Calculated properties

* BiSbOSe2 (P4/nmm): HSE06 calculated least direct gap 0.14 eV, calculated band gap with spin-orbit coupling 0.00 eV